Computed values

Q: What does a fit to the RPA's screening (on r²SCAN's bands) give for AgTa3O8 (Ibam)?
A: The inverse range of the screening is 1.45 Å⁻¹.

Q: What does a fit to the RPA's screening (on r²SCAN's bands) give for SbAsS3 (No. 62)?
A: The inverse range of the screening is 1.22 Å⁻¹.

Task: estimate the a fit to the RPA's screening (on r²SCAN's bands) result for BeMgSe2 (No. 122).
Answer: inverse range of the screening 1.20 Å⁻¹

Task: estimate the a fit to the RPA's screening (on r²SCAN's bands) result for Cd(C4H4N2)(SCN)2 (No. 11).
Answer: inverse range of the screening 1.27 Å⁻¹

Q: What does a fit to the RPA's screening (on r²SCAN's bands) give for In2ZnAg2S5 (No. 20)?
A: The inverse range of the screening is 1.24 Å⁻¹.

Q: What does a fit to the RPA's screening (on r²SCAN's bands) give for RbV3O8 (P21/m)?
A: The inverse range of the screening is 1.33 Å⁻¹.

Task: estimate the a fit to the RPA's screening (on r²SCAN's bands) result for sodium yttrium pyrophosphate (No. 4).
Answer: inverse range of the screening 1.37 Å⁻¹

Q: What does a fit to the RPA's screening (on r²SCAN's bands) give for Pb3O4 (P42/mbc)?
A: The inverse range of the screening is 1.23 Å⁻¹.

Q: What does a fit to the RPA's screening (on r²SCAN's bands) give for RuSi2 (No. 64)?
A: The inverse range of the screening is 1.44 Å⁻¹.

Task: estimate the a fit to the RPA's screening (on r²SCAN's bands) result for ordered Ag2Te0.5S2.5 (No. 2).
Answer: inverse range of the screening 1.27 Å⁻¹

Task: estimate the a fit to the RPA's screening (on r²SCAN's bands) result for SiTeS (No. 12).
Answer: inverse range of the screening 1.12 Å⁻¹

Q: What does a fit to the RPA's screening (on r²SCAN's bands) give for Cd2PCl2 (No. 14)?
A: The inverse range of the screening is 1.25 Å⁻¹.

Task: estimate the a fit to the RPA's screening (on r²SCAN's bands) result for SnGa2Te (No. 122).
Answer: inverse range of the screening 1.13 Å⁻¹

Task: estimate the a fit to the RPA's screening (on r²SCAN's bands) result for SrLaCuS3 (Pnma).
Answer: inverse range of the screening 1.29 Å⁻¹

Task: estimate the a fit to the RPA's screening (on r²SCAN's bands) result for Hf3SiO8 (No. 215).
Answer: inverse range of the screening 1.52 Å⁻¹

Task: estimate the a fit to the RPA's screening (on r²SCAN's bands) result for strontium stannate (No. 148).
Answer: inverse range of the screening 1.40 Å⁻¹